PtAs2O6 in P-31m was studied in r²SCAN, where its net magnetization equals 0.00 μB/atom. Within r2SCAN+rVV10, NaSrAuHgAs₂ in P3m1, trigonal is found to have a density of 7.89 g/cm3, an energy relative to the most stable decomposition products of 30 meV atom⁻¹, an atomization energy per atom of 2.96 eV atom⁻¹ and a DOS at E_F of 0.06 per eV per atom. Within r²SCAN, BaNbN₂ in P4/nmm, tetragonal is found to have a theoretical E_gap of 0.00 eV. BaCu₂O₃ in I4₁/amd, tetragonal was studied in r2SCAN+U, where its incompressibility equals 106 GPa. Within r2SCAN+rVV10, a (100)-oriented surface of K₁₆LiMgV₈Mn₆H₄₈ in Fm-3m, cubic is found to have a surface energy σ of 0.58 J/m2. Within r²SCAN, the (11-20) surface of AgInS2 in R-3m is found to have a surface energy σ of 0.38 J/m2. Within r²SCAN, a (11-21)-oriented surface of NiAs-type NiS (remark: may be polar) is found to have a surface energy σ of 0.96 J/m2. Within r2SCAN+rVV10, RaRhCuH₆ in C2/m, monoclinic is found to have an average volume per atom of 12.3 Å³/atom. Within r2SCAN+U+rVV10, FeGeF7 in C2221 is found to have a net magnetization of 0.00 μB/atom. CoBi3 in P2/c was studied in r2SCAN+rVV10, where its largest local moment equals 2.11 Bohr magnetons, its magnetic polarization J equals 0.17 T, its Fermi-level spin polarization magnitude equals 3 % and its min(E_non-FM) − E_FM equals 74 meV per magnetic atom. Within r²SCAN, V₃O₄ in I4₁md, tetragonal is found to have a formation enthalpy of -2.52 eV atom⁻¹. AgCo₂InTe₆ in P1, triclinic was studied in r2SCAN+rVV10, where its average volume per atom equals 26.6 Å³/atom. AgMn₃F₈ in P-1, triclinic was studied in r2SCAN+U, where its largest local moment equals 4.17 Bohr magnetons, its magnetic polarization J equals 0.00 T and its min(E_non-FM) − E_FM equals -10 meV per magnetic atom. MnCu4Sn in F-43m was studied in r²SCAN, where its net magnetization equals 0.00 μB/atom. Al₃CrO₆ in P321, trigonal was studied in r2SCAN+U, where its net magnetization equals 0.00 μB/atom. Within r2SCAN+rVV10, NiIn₂Te₄ in P-3m1, trigonal is found to have a shear modulus of 16 GPa and an E of 40 GPa.